Calculated properties

formula	space group	system	method	remark	surface energy σ [J/m^2]
Cu2BaP2(101)	I4/mmm	11.3 Å film	r2SCAN+SOC	doubtful: it includes the strain energy of another functional's geometry	0.79
CrRh8	I4/mmm	(100) surface, 8.0 Å film	vdW-DF-C09	doubtful: it includes the strain energy of another functional's geometry	3.17